Ca2SiO4 (C2S) (Pc)
functional: r²SCAN
shear modulus G: 20 GPa
E: 52 GPa
observed: Ca2SiO4 (phase not stated): Young's modulus = 140 GPa